First-principles data

Crystal & Space group & Functional & Density of states N(E) averaged over approximately E_F ± 0.2 eV [states/eV per atom] & Average Fermi velocity [10⁵ m/s] \\
\hline
InBSb2 & R3m & revPBE & 0.200 & 4.388 \\